Calculations on the reaction Cu(P(CH3)3)(Cp)* → Cu(P(CH3)3)* + (Cp)* on Al-terminated θ-CuAl2(001) precovered with 3.3 (Cp) per nm² (surface cell area 1.83 nm²) with harmonic transition-state theory on optB88-vdW//rev-vdW-DF2 (remark: the same calculation in rev-vdW-DF2 missed its lab check on clean surfaces' barriers; the barrier may be far too high, as the path may not begin at the reactant's lowest pose; the surface itself rearranges; the layer rearranges into a higher form than its reference, and a lower one may exist; the search may have missed a lower arrangement of the layer; may be too fast, as any rise to the separated fragments isn't counted) yield a log10 of the forward rate constant in s⁻¹ (200 °C) of 6.9, a log10 of the forward rate constant in s⁻¹ (300 °C) of 7.6 and a log10 of the forward rate constant in s⁻¹ (400 °C) of 8.0.